Crystal; Symmetry; System; Method; Result
WMoSe₄; Pmma, No. 51; ultrathin sheet, 1 layer; HSE06@PBE; ionization energy 5.32 eV
Ti3CoAl4; P3m1; -; PBEsol; "length of lattice vector a 2.857 Å; c lattice constant 17.27 Å"